{"formula": "CaSnI4", "sg": "C2/m, No. 12", "xc": "r2SCAN+rVV10", "rms displacement at 298 K (Ca, a) [Å]": 0.168, "rms displacement at 298 K (Ca, b) [Å]": 0.133, "rms displacement at 298 K (Ca, c) [Å]": 0.141, "rms displacement at 298 K (Sn, a) [Å]": 0.169, "rms displacement at 298 K (Sn, b) [Å]": 0.139, "rms displacement at 298 K (Sn, c) [Å]": 0.146}
{"formula": "BaCu8P4", "sg": "I4/m", "xc": "r2SCAN meta-GGA", "rms displacement at 298 K (Ba, c) [Å]": 0.096, "rms displacement at 298 K (Ba, perpendicular to c) [Å]": 0.116, "rms displacement at 298 K (Cu, c) [Å]": 0.108, "rms displacement at 298 K (Cu, perpendicular to c) [Å]": 0.108, "rms displacement at 298 K (P, c) [Å]": 0.084, "rms displacement at 298 K (P, perpendicular to c) [Å]": 0.083}
{"formula": "LiUNbO6", "sg": "P2_1/c, No. 14", "xc": "r2SCAN meta-GGA", "rms displacement at 298 K (Li, a) [Å]": 0.140, "rms displacement at 298 K (Li, b) [Å]": 0.135, "rms displacement at 298 K (Li, c) [Å]": 0.152, "rms displacement at 298 K (U, a) [Å]": 0.069, "rms displacement at 298 K (U, b) [Å]": 0.059, "rms displacement at 298 K (U, c) [Å]": 0.060}
{"formula": "MgCoSnO4", "sg": "Imma, No. 74", "xc": "r2SCAN+U", "rms displacement at 298 K (Sn, a) [Å]": 0.066, "rms displacement at 298 K (Sn, b) [Å]": 0.053, "rms displacement at 298 K (Sn, c) [Å]": 0.060, "rms displacement at 298 K (O, a) [Å]": 0.076, "rms displacement at 298 K (O, b) [Å]": 0.071, "rms displacement at 298 K (O, c) [Å]": 0.074}
{"formula": "HoMoB4", "sg": "Pbam", "xc": "r2SCAN meta-GGA", "rms displacement at 298 K (B, a) [Å]": 0.059, "rms displacement at 298 K (B, b) [Å]": 0.058, "rms displacement at 298 K (B, c) [Å]": 0.063}
{"formula": "Na2Pd3O4", "sg": "Immm, No. 71", "xc": "r2SCAN meta-GGA", "rms displacement at 298 K (O, a) [Å]": 0.074, "rms displacement at 298 K (O, b) [Å]": 0.073, "rms displacement at 298 K (O, c) [Å]": 0.100}
{"formula": "CuMg2InS4", "sg": "I-42m, No. 121", "xc": "r2SCAN meta-GGA", "rms displacement at 298 K (Cu, c) [Å]": 0.139, "rms displacement at 298 K (Cu, perpendicular to c) [Å]": 0.133, "rms displacement at 298 K (Mg, c) [Å]": 0.111, "rms displacement at 298 K (Mg, perpendicular to c) [Å]": 0.111, "rms displacement at 298 K (In, c) [Å]": 0.105, "rms displacement at 298 K (In, perpendicular to c) [Å]": 0.105}
{"formula": "Hf2N2Se", "sg": "P63/mmc", "xc": "r2SCAN meta-GGA", "rms displacement at 298 K (Hf, c) [Å]": 0.059, "rms displacement at 298 K (Hf, perpendicular to c) [Å]": 0.057, "rms displacement at 298 K (N, c) [Å]": 0.066, "rms displacement at 298 K (N, perpendicular to c) [Å]": 0.068, "rms displacement at 298 K (Se, c) [Å]": 0.066, "rms displacement at 298 K (Se, perpendicular to c) [Å]": 0.067}
{"formula": "Ag2HgSiTe4", "sg": "I-42m", "xc": "r2SCAN+rVV10", "rms displacement at 298 K (Ag, c) [Å]": 0.204, "rms displacement at 298 K (Ag, perpendicular to c) [Å]": 0.194, "rms displacement at 298 K (Hg, c) [Å]": 0.202, "rms displacement at 298 K (Hg, perpendicular to c) [Å]": 0.183, "rms displacement at 298 K (Si, c) [Å]": 0.117, "rms displacement at 298 K (Si, perpendicular to c) [Å]": 0.113}
{"formula": "CaCuGeO4·H2O", "sg": "P2_1/c, No. 14", "xc": "r2SCAN meta-GGA", "rms displacement at 298 K (H, a) [Å]": 0.139, "rms displacement at 298 K (H, b) [Å]": 0.147, "rms displacement at 298 K (H, c) [Å]": 0.154}
{"formula": "AgZn2GaSe4", "sg": "I-42m, No. 121", "xc": "r2SCAN meta-GGA", "rms displacement at 298 K (Se, c) [Å]": 0.107, "rms displacement at 298 K (Se, perpendicular to c) [Å]": 0.104}
{"formula": "Cd2As3I", "sg": "C2/c, No. 15", "xc": "r2SCAN+rVV10", "rms displacement at 298 K (I, a) [Å]": 0.122, "rms displacement at 298 K (I, b) [Å]": 0.109, "rms displacement at 298 K (I, c) [Å]": 0.180}